Computed values

At the HSE06 hybrid DFT level, substitutional zirconium on the aluminum site paired with an interstitial hydrogen atom in 2H-AlN (charge -1, spin 1/2, about Cs symmetry, nucleus: N with 4 Al at 1.83 to 1.92 Å, 3.63 Å from the atom with the most spin) shows a smallest-magnitude principal value of the ¹⁴N hyperfine tensor of 9.45 MHz, a ¹⁴N A-tensor eigenvalue of intermediate magnitude of 9.61 MHz, a ¹⁴N hyperfine A-tensor eigenvalue with the largest absolute value of 12.1 MHz and a core spin-polarisation contribution to the ¹⁴N Fermi contact term of -0.51 MHz.
At the HSE06 hybrid DFT level, substitutional germanium on the gallium site paired with substitutional lithium on the gallium site in wurtzite GaN (charge 0, spin 1/2, about Cs symmetry, nucleus: N with 4 Ga at 1.95 Å, 2.99 Å from the atom with the most spin) shows a smallest-magnitude principal value of the ¹⁴N hyperfine tensor of 1.40 MHz, a ¹⁴N A-tensor eigenvalue of intermediate magnitude of 1.43 MHz, a ¹⁴N hyperfine A-tensor eigenvalue with the largest absolute value of 9.13 MHz and a core spin-polarisation contribution to the ¹⁴N Fermi contact term of -2.47 MHz.